Hf3S3Se2Te in #156 by MS0 -> density of states within about 0.2 eV of the Fermi level 0.178 states/eV per atom
HfMoTi2N4 in #47 by PET-MAD-S 1.6 (machine-learned potential) (remark: without LO-TO splitting) -> top optical phonon 614 cm-1